a mean-field microkinetic model on r²SCAN+rVV10//rev-vdW-DF2 (worse than guessing on published processes) predicts that the NbSi2 film grown by thermal ALD from sequential Nb(CH3)3Cl2 and SiH3CH3 exposures, in that order, on Si-terminated NbSi2(10-12) (doses: 10 Pa for 2 s then 100 Pa for 10 s, with 5 s purges) (remark: this model missed its lab check; the model has no sink for the precursor's carbon, so any that stays limits growth; some by-products' volatility is assumed; saturation is unsure, as dense layers rebuild the surface; no growth of NbSi2, with solid C favoured; that may be false, as this functional puts deposition too far uphill; not yet steady) has a net growth per cycle (GPC) of Nb at 300 °C of 0.00 atoms/nm² and a net growth per cycle (GPC) of Si at 300 °C of 0.0063 atoms/nm².